First-principles data

Tl$_{2}$Zr$_{3}$Mg$_{3}$ (space group No. 38)
functional: DFT (LDA)
formation energy: -0.10 eV/atom